Simulation summary

When GaAs grown at 670 °C (anion share 0.1) with Be at a doping level of 10^16.91 cm⁻³ is calculated with VASP (PBEsol with hybrid band edges), the log10 of the free hole concentration p in cm⁻³ is 16.89, the log₁₀ solid solubility (cm⁻³) is 19.07 and the dopant supersaturation is -0.811 eV. When aluminum-doped 4H-SiC with a doping concentration of 10^20.5 cm⁻³, grown at 1600 °C and anion share 1 is calculated with VASP (PBEsol with hybrid band edges), the log10 of the free hole concentration p in cm⁻³ is 17.50, the acceptor binding energy is 0.354 eV, the log10 of the compensating charge concentration in cm⁻³ is 19.33 and the dopant supersaturation is 0.606 eV. When Na-doped (10^18.57 cm⁻³) SnSe alloyed with 30% SnS and grown at 300 °C with an anion share of 1 is calculated with VASP (PBEsol with hybrid band edges), the log10 of the free hole concentration p in cm⁻³ is 18.59, the log₁₀ solid solubility (cm⁻³) is 19.51 and the dopant supersaturation is -0.223 eV. When as-grown Si:B (B concentration 10^19.8 cm⁻³, growth at 1000 °C) is calculated with VASP (PBEsol), the log10 of the free hole concentration p in cm⁻³ is 19.80 and the dopant supersaturation is -0.0340 eV. We ran our DFT code (r2SCAN) on CuGaO2, doped with 10^20.7 cm⁻³ Mg, grown at 1000 °C with anion share 0.6 and copper share 1 and found that its log10 of the free hole concentration p in cm⁻³ is 20.09 and its log10 of the compensating charge concentration in cm⁻³ is 15.1. When CdTe with 50% ZnTe, doped with 10^18.13 cm⁻³ P, grown at 750 °C with anion share 0.6 and 10^0 bar of hydrogen, annealed at 400 °C is calculated with VASP (PBEsol with hybrid band edges), the log10 of the free hole concentration p in cm⁻³ is 17.98, the acceptor binding energy is 0.0472 eV, the log10 of the compensating charge concentration in cm⁻³ is 15.67 and the dopant supersaturation is 0.0580 eV. We ran VASP (PBEsol with hybrid band edges) on GaAs, doped with 10^19.15 cm⁻³ Zn, grown at 950 °C with anion share 0.5 and found that its log10 of the free hole concentration p in cm⁻³ is 19.15, its log10 of the compensating charge concentration in cm⁻³ is 16, its log₁₀ solid solubility (cm⁻³) is 20.19 and its dopant supersaturation is -0.501 eV. When ZnTe, doped with 10^17 cm⁻³ Sb and 10^17.5 cm⁻³ S, grown at 900 °C with anion share 0.1 is calculated with VASP (PBEsol), the log10 of the free hole concentration p in cm⁻³ is 18.01, the log10 of the compensating charge concentration in cm⁻³ is 13.99 and the dopant supersaturation is -0.730 eV. We ran our DFT code (r2SCAN) on GaSe grown at 900 °C (anion share 1) with Zn at a doping level of 10^16.9 cm⁻³ and found that its log10 of the free hole concentration p in cm⁻³ is 16.53, its log₁₀ solid solubility (cm⁻³) is 18.46 and its dopant supersaturation is -0.496 eV. We ran HSE (33% exact exchange) defect energies with mass action on CuI doped to 10^15 cm⁻³ with zinc, grown at 280 °C in 10^−3 bar of hydrogen with the anion chemical potential a fraction 1 of the way from the anion-poor to the anion-rich limit, and subsequently annealed at 200 °C (remark: hydrogen from H2 or its compound with the anion, whichever gives it the lower chemical potential) and found that its log10 of the free hole concentration p in cm⁻³ is 20.71 and its log10 of the compensating charge concentration in cm⁻³ is 12.03. When CdTe, doped with 10^16.55 cm⁻³ Na, grown at 450 °C with anion share 1 is calculated with VASP (PBEsol), the log10 of the free hole concentration p in cm⁻³ is 16.57 and the acceptor binding energy is 0.0498 eV. We ran our DFT code (r2SCAN) on GaP doped to 10^15.6 cm⁻³ with magnesium, grown at 1000 °C in 10^−1 bar of hydrogen with the anion chemical potential a fraction 0.5 of the way from the anion-poor to the anion-rich limit, and subsequently annealed at 475 °C and found that its log10 of the free hole concentration p in cm⁻³ is 15.60 and its dopant supersaturation is -1.21 eV.